Computed values

compound, space group, case, method, remark, result
bare Ru(0001), -, "reaction Si(nPr)Cl3 → SiC3H7Cl* + Cl* + Cl* (in which further bonds part too; Si(nPr)Cl3 = trichloro(propyl)silane), 1.01 nm² cell, gas at 10 Pa", transition-state theory on r2SCAN+rVV10, this method missed its lab check on sticking probabilities, "Arrhenius activation energy for reaction from the adsorbed state (250 °C) 0.35 eV; log₁₀ of the Arrhenius prefactor for the surface reaction starting from the adsorbed state, in s⁻¹, at 250 °C 12.4; log10 of the rate constant from the adsorbed state in s⁻¹ at 250 °C 9.0; log10 of the reaction probability per impingement at T = 250 °C 0.0"
IrO2, P42/mnm, "Al on O's site, rich limits set by the pure elements or spontaneous vacancies, ignoring other compounds", PBEsol on r2SCAN geometries, not checked against measurements, "Al impurity formation energy in the Ir-rich limit, referenced to bulk Al 1.22 eV; Al impurity formation energy in the O-rich limit, referenced to bulk Al 2.55 eV"
gas-phase reaction InCl3(NMe3) → InCl3 + NMe3, -, -, PBE0-D3(BJ), this method missed its lab check, "bond dissociation enthalpy (BDE) at 298 K 144.6 kJ mol⁻¹; reaction entropy change at 298 K, 1 bar 167 J/(mol K)"
gas-phase dissociative electron attachment e⁻ + (SiMe2OMe)2O → CH3OSi(CH3)OSi(CH3)2OCH3 + CH3⁻, -, "parent molecule: 1,3-dimethoxytetramethyldisiloxane", ωB97M-V//ωB97X-D3(BJ), not checked against measurements, "Eth (thermochemical, 0 K) 4.10 eV"
diamond cubic silicon, -, "complex of substitutional zinc and a monovacancy, global-minimum configuration found for each charge state", HSE06, the spin is unsure; energies and stresses disagree on it, "relaxation volume in charge state -2 with the Fermi level at the valence band maximum -11.8 Å3; trace of the relaxation volume tensor for q = -2, EF at the CBM -6.1 Å3"
"antipolar orthorhombic ZrO2 (space group Pbca) in which yttrium and cerium substitute for 12.5% and 6.25% of the cations, respectively, and 3.12% of the oxygen sites are left empty to compensate", -, "fully relaxed, single Zr26Y4Ce2O62 SQS", r2SCAN+rVV10, the antipolar phase is strongly distorted, Y effective coordination number 6.7; average bond length of Y 2.293 angstrom; Zr effective coordination number 6.6; average bond length of Zr 2.147 angstrom; Ce effective coordination number 7.2; average bond length of Ce 2.311 angstrom
amorphous WO3 with 4.1 × 10¹⁴ OH/cm² (model of W native oxide), -, "reaction O-H* + MoOF4 → O-MoOF3* + HF, in-plane cell area 1.46 nm²", optB88-vdW//r2SCAN+rVV10, r2SCAN+rVV10 missed its lab check on barriers; an unconfirmed saddle; one patch of a glass that a learned potential made, "activation barrier relative to the adsorbed state 0.35 eV; transition-state level, with the zero of energy at the separated reactants -0.64 eV"
interstitial H in amorphous In-Ga-Zn-O with an In:Ga:Zn atomic ratio of 2:3:1, -, "structure 6, 174 atoms per cell", HSE06, "a learned potential made the glass; the activation energy is too high, to judge by measurements", "long-range migration enthalpy Em from the ground-state site, q = +1 1.48 eV"
Mo(PhEt) adsorbed on Mo(321), -, PhEt: ethylbenzene, optB88-vdW//rev-vdW-DF2, the same calculation in rev-vdW-DF2 missed its lab check, "formation energy relative to Mo(s), CH4(g) and H2(g) 5.37 eV"
Ta–N bond cleavage in TaO(OH)2-NHTaO(OH)2 (a cluster model of an oxidized tantalum nitride surface) by H3PO4 in aqueous solution, -, "1 M etchant, 3 more waters treated explicitly, bond from the metal to the incoming group forms first", B3LYP-D4/C-PCM, "this method missed its lab check; the metal has fewer neighbors than in many solids, so may react far more easily than its film; the metal may hold too few waters; ωB97M-V's barriers on metals are below measured ones; forms with a further bridge, which can be much lower, were left out", free energy rise between the two structures that determine the ωB97M-V barrier (25 °C) 43.3 kJ mol⁻¹
low-density a-InGaZnO4 model with ρ = 5.24 g·cm⁻³, -, "O atom (bonded to 1 Ga and 2 Zn; 3.13 Å from the defect) at interstitial H (charge -1; as H on metal; nearest metals Zn at 1.6 Å, Zn at 1.8 Å, Zn at 3.3 Å, Ga at 3.4 Å and Ga at 3.7 Å)", r2SCAN, such values missed their lab check; a learned potential made the glass; usually not the lowest form at this charge, NQCC C_Q for ¹⁷O 4.71 MHz; asymmetry parameter η of the electric field gradient tensor 0.21
amorphous In-Ga oxide (In:Ga = 2:1), -, "O atom (bonded to 3 In and 1 Ga at 1.82 to 2.46 Å), defect-free, quenched sample 1", HSE06 on r2SCAN geometries, such values missed their lab check; a learned potential made the glass, NQCC C_Q for ¹⁷O 3.02 MHz
dissociation of an isolated HfClBr molecule into HfCl and Br⁻ upon capture of a free electron, -, -, PBE0-D3(BJ)//ωB97X-D3(BJ), not checked against measurements, "Eth (thermochemical, 0 K) 1.32 eV"
SnCl4 adsorbed on α-cristobalite SiO2(101) with 2.4 OSiMe3 and 2.4 OH per nm², -, "coverage 0.61 per nm², intact", ωB97M-V//r2SCAN+rVV10, "not checked against measurements; distant slab atoms move, so it may depend on the cell's size; one of several forms of this termination", "adsorption energy, defined as E(adsorbate/surface) − E(surface) − E(free adsorbate) -0.71 eV"
interstitial O in amorphous In-Ga-Zn-O with an In:Ga:Zn atomic ratio of 1:3:2, -, "site of a peroxide dumbbell at defect charge 0, one O lying 1.87 Å from Ga and 2.03 Å from Zn, its partner 2.13 Å from Zn and 2.20 Å from In", HSE06, "a learned potential made the glass; not checked against measurements, and a related check on crystals missed; a single hole may be bound too weakly; one site in one model; includes a lasting rearrangement of the glass", acceptor level (0/-1) below Ec 0.64 eV; acceptor level (0/-1) above Ev 2.17 eV
hydroxylated wz-ZnO(0001) (5.6 μ-OH nm⁻²), -, "surface O atom (bonded to 2 H and Zn; donating an H bond to O, donating an H bond to S; 0.6 Å above the adsorbate-free surface's top heavy atom) beside reacted H2S (split into SH (on Zn) and H (on O)), adsorption density 0.92 nm⁻²", r2SCAN on r2SCAN+rVV10 geometries, the slab has an unscreened polarization field; other products may be lower, "Bader charge on O in the ground state -1.35 e; net Bader charge of the core-ionized oxygen atom, core-hole charge included -0.88 e"